DFT results

The (001) surface of RhAsP [P21/c] (8.2 Å film) was studied in r2SCAN, where its mean distance to the nearest neighbour equals 2.281 Å, its distance between the film's outermost nuclei equals 6.455 Å and its shortest distance between two atoms equals 2.231 Å. Within r2SCAN, the (100) surface of Pd5Au7 [C2/m] (19.3 Å film) is found to have a mean distance to the nearest neighbour of 2.807 Å, a distance between the film's outermost nuclei of 17.80 Å and a shortest distance between two atoms of 2.764 Å. Within PBEsol, the FePt₂Au(110) surface [P4/mmm, tetragonal] (7.8 Å thick layer) is found to have a mean distance to the nearest neighbour of 2.617 Å, a distance between the film's outermost nuclei of 6.163 Å and a shortest distance between two atoms of 2.521 Å. Within r2SCAN, the YRu₂GeSi(100) surface [I4mm, tetragonal] (6.2 Å thick layer) is found to have a mean distance to the nearest neighbour of 2.495 Å, a distance between the film's outermost nuclei of 4.384 Å and a shortest distance between two atoms of 2.282 Å.